{"compound": "H-covered Si(110)", "system": "band of the bend of SiH bonded to Ge and two Si (2 modes per cell) at the reacting site before the step H* + H* → H2(g) (at two bonded surface atoms (Ge-H and Ge-H)), 1.3 nm² cell", "method": "rev-vdW-DF2", "ω_harm (intensity-weighted mean) [cm^-1]": 607}
{"compound": "bare Cu(111)", "system": "reaction HfCp(NMe2)3 → Hf(C5H5)(NMe2)2* + NMe2* (HfCp(NMe2)3 = (cyclopentadienyl)tris(dimethylamido)hafnium) at a full inhibitor layer of butanethiol (bound by BuSH → C4H9S* + ½ H2; 6.1 per nm²), 1.48 nm² cell, gas at 10 Pa", "method": "transition-state theory on optB88-vdW//r2SCAN+rVV10", "remark": "not checked against measurements; a surface atom is drawn up, over an unknown barrier; from a constrained structure, not a true saddle; includes a rearrangement of the surface; the final products' energy is unknown; the inhibitors move aside, over an unknown barrier; with estimated vibrations", "log10 of the net turnover frequency in s⁻¹ at 150 °C, neglecting competing reactions": -26.4, "log10 of the net turnover frequency in s⁻¹ at 250 °C, neglecting competing reactions": -22.4, "log10 of the net turnover frequency in s⁻¹ at 350 °C, neglecting competing reactions": -19.7}
{"compound": "loss of one H atom from adsorbed CH2NC to the Mo(111) surface, leaving CHNC* and H*", "method": "harmonic transition-state theory on r2SCAN+rVV10//rev-vdW-DF2", "remark": "the same calculation in rev-vdW-DF2 missed its lab check on barriers", "log10 kf(200 °C) in s⁻¹": 10.1, "log10 kf(300 °C) in s⁻¹": 10.6, "log10 kf(400 °C) in s⁻¹": 11.0, "log10 kb (s⁻¹ per site, unit coverages) at 300 °C": 6.1}
{"compound": "unsupported (011) nanosheet comprising 8 cationic layers of m-HfO2 (P21/c)", "system": "37 Å² surface cell, 4 H2O added to each of the top and bottom faces", "method": "r2SCAN on r2SCAN+rVV10 geometries", "remark": "not checked against measurements", "E − E_ref (ref.: bulk monoclinic P21/c with isolated H2O at 0 K) [meV per cation]": -156.6}
{"compound": "decomposition of chemisorbed or physisorbed SiHF to surface-bound SiF and H on Ni/Si-terminated NiSi(111)", "method": "rev-vdW-DF2", "remark": "the surface itself rearranges", "r(Si···H) of the scissile bond in the transition structure [angstrom]": 2.04, "ν_imag of the transition state (magnitude, slab frozen) [cm^-1]": 136, "net adsorbate charge at the transition state from Bader analysis [e]": 0.13, "ZPE(TS) − ZPE(reactant state) [eV]": -0.06}
{"compound": "oxygen vacancy (V_O) in amorphous indium gallium oxide with In:Ga = 2:1", "system": "sample #8, 180 atoms", "method": "HISS + transition-state theory with r2SCAN prefactors", "remark": "a learned potential made the glass; not checked against measurements; the highest saddle's energy is only estimated", "log10 of the defect diffusion coefficient in cm²/s for charge state +2 at 100 °C": -21.7, "log10 of the defect diffusion coefficient in cm²/s for charge state +2 at 200 °C": -17.3, "log10 of the defect diffusion coefficient in cm²/s for charge state +2 at 300 °C": -14.4, "log10 of the defect diffusion coefficient in cm²/s for charge state +2 at 400 °C": -12.4}
{"compound": "an isolated pair of neutral H and Na atoms", "system": "lowest electronic state found, positive if the Na end is positive", "method": "scalar-relativistic r2SCAN", "μ(R = 0.05 Å) [D]": 0.18, "μ(R = 0.07 Å) [D]": 0.37, "μ(R = 0.1 Å) [D]": 0.70, "μ(R = 0.125 Å) [D]": 0.96, "μ(R = 0.15 Å) [D]": 1.18, "μ(R = 0.2 Å) [D]": 1.44}
{"compound": "Si interstitial in a-MoN", "system": "inserted into the largest voids, then relaxed, average over sites", "method": "PBEsol on r2SCAN geometries", "remark": "not checked against measurements; a learned potential made the glass", "formation energy with μ_Si = E(bulk Si) [eV]": -0.54}
{"compound": "interstitial H near the interface of SiO2 on 4H-SiC(1-100)", "system": "2.0 Å into the 4H-SiC from interface 1, bonded to 1 C + 1 Si at charge +1, bonded to 1 C at charge -1", "method": "DFT-HSE06", "remark": "one site in one model", "total spin moment in charge state -1 [μB]": 0.00, "d_min of the H atom (bond to C, q = -1) [angstrom]": 1.105, "IAO partial charge on H (charge state -1) [e]": 0.13}
{"compound": "AlN(0001), with NH2 on three in four of the top Al atoms and NH3 on the rest", "system": "C atom (in C4HF5; bonded to 2 F and C, and to N of the surface) of reacted hexafluorobutadiene (split into C4HF5 (with H from the slab, on N) and F (with no bond to the surface)), coverage 1.00 per nm²", "method": "HSE06 ΔSCF on r2SCAN+rVV10 geometries", "remark": "its lab check passed, but had no case like this; the slab has an unscreened polarization field; the slab's own field lowers the top's lines by roughly 0.55 eV against the substrate's; other products may be lower", "C 1s BE (vs. E_vac of the adsorbate-free surface, one-point calibration to experiment) [eV]": 294.08}
{"compound": "nitrogen substituting for oxygen in amorphous gallium zinc oxide with Ga:Zn = 1:2", "system": "on a fourfold-coordinated O site with Zn neighbors at 1.96, 1.97, 1.99 and 2.00 Å in the defect-free host", "method": "HSE06 (relaxed in HSE06)", "remark": "a learned potential made the glass; not checked against measurements, and a related check on crystals missed; the RPA puts such levels lower in energy; one site in one model", "Ec − ε(+/−) [eV]": 1.51}
{"compound": "a-Si:H with 10 at.% H (H12Si108 model)", "system": "one CH4 molecule, bottleneck of a single cell, Si16 ring, center 1.46 Å from nearest unperturbed host atom, min. contact H–H 1.82 Å", "method": "r2SCAN+rVV10", "remark": "a learned potential made the glass", "hop distance over the barrier [angstrom]": 5.7, "max. net displacement of a matrix atom in the diffusion jump [angstrom]": 0.4, "diffusion barrier of that individual hop from its less stable site, with coarser settings [eV]": 1.66, "barrier height of that single hop above the lower of its two minima, at coarser numerical settings [eV]": 1.93}
{"compound": "F-43m phase of SiGe with In-for-Si substitution at 6.25% of the Si positions (doping level 1.5×10²¹ cm⁻³)", "system": "neutral dopants arranged periodically in an ordered alloy, fixed undoped r2SCAN cell, without spin-orbit interaction", "method": "TASK on r2SCAN geometries", "remark": "not checked against measurements", "L-valley energy relative to the conduction band minimum in the undoped host [eV]": 0.541}
{"compound": "pair of neutral Rh and Ag atoms in vacuum", "system": "collision: head-on, energy: CM frame, electronic state: lowest found", "method": "scalar-relativistic MP2", "remark": "not checked against measurements", "r_min(E = 1000 eV) [angstrom]": 0.699, "r_min(E = 3000 eV) [angstrom]": 0.502}
{"compound": "defect complex of an oxygen vacancy and an added chlorine atom near the a-SiO2/a-InGaZnO4 heterointerface (model 2)", "system": "2.3 Å deep in a-InGaZnO4, measured from interface 1", "method": "DFT-HSE06", "remark": "one site in one model; the defect moves or rebonds away from this site; an unsure charge correction; a lower structure may be missing; not checked against measurements", "passivation reaction energy referenced to Cl2 molecules, with the Fermi level at mid-gap of amorphous InGaZnO4 (negative = exothermic) [eV]": 1.08, "E_reaction (passivation by HCl, −1/2 H2) at EF = E_midgap of a-InGaZnO4, negative for exothermic [eV]": 2.06}
{"compound": "aqueous [Ge(H2PO4)(OH)3(H2O)]", "system": "trigonal bipyramidal, singlet, ligand bound by 1 phosphoryl O, protonated at phosphoryl O ×2; ligand, in any protonation state: phosphate", "method": "ωB97M-V/SMD//B3LYP-D4 with no outer waters", "HOMO energy [eV]": -11.178, "lowest unoccupied molecular orbital (LUMO) energy (state may be diffuse) [eV]": 0.428, "Gibbs energy of solvation in a continuum solvent [kJ mol⁻¹]": -177.2, "electric dipole moment (μ) [D]": 16.38}